First-principles data

ordered Sr<sub>0.5</sub>Ca<sub>0.5</sub>HfO<sub>3</sub> in Imm2 by r2SCAN -> density 7.310 g/cm³, lattice constant c 5.721 Å
InVAs<sub>2</sub>Cl<sub>2</sub> in Amm2 by PBE+D3(BJ) -> density 4.274 g/cm³, mean distance to the nearest neighbour 2.468 Å, lattice constant a 4.732 Å, lattice constant b 3.441 Å, lattice constant c 18.44 Å, mean distance from the As site to its first shell of neighbours 2.574 Å
Al<sub>6</sub>Se<sub>7</sub> in P2<sub>1</sub>/m by PBEsol -> density 4.427 g/cm³, mean distance to the nearest neighbour 2.527 Å, lattice constant a 8.721 Å, lattice constant b 3.785 Å, lattice constant c 16.51 Å, β of the conventional cell 100.3 °
Ga<sub>2</sub>InHf<sub>2</sub>N<sub>5</sub> in R-3m by PBE -> density 9.058 g/cm³, mean distance to the nearest neighbour 2.226 Å, lattice constant a 3.185 Å, lattice constant c 42.64 Å, mean distance from the Ga site to its 6 nearest neighbours 2.201 Å
RhS<sub>2</sub> in Pnnm by PBEsol -> density 5.847 g/cm³, mean distance to the nearest neighbour 2.342 Å, lattice constant a 4.636 Å, lattice constant b 5.609 Å, lattice constant c 3.649 Å, mean distance from the Rh site to its 6 nearest neighbours 2.359 Å
HgTe in P63/mmc by PBEsol -> density 9.876 g/cm³, mean distance to the nearest neighbour 3.025 Å, lattice constant a 4.173 Å, lattice constant c 7.317 Å, shortest distance from Hg to another atom 3.025 Å; vs measured: HgTe (F-43m): density = 8.079 g/cm³ (single crystal, 290 K)
ZrTaGe2 in R-3m by PBE -> density 8.988 g/cm³, mean distance to the nearest neighbour 2.661 Å, lattice constant a 3.792 Å, lattice constant c 18.58 Å, mean distance from the Ge site to its 6 nearest neighbours 2.682 Å
Au<sub>3</sub>Bi in Pmmn by r2SCAN -> density 15.80 g/cm³, mean distance to the nearest neighbour 2.888 Å, lattice constant a 4.579 Å, lattice constant b 5.917 Å, lattice constant c 6.205 Å, mean distance from the Bi site to its 12 nearest neighbours 3.220 Å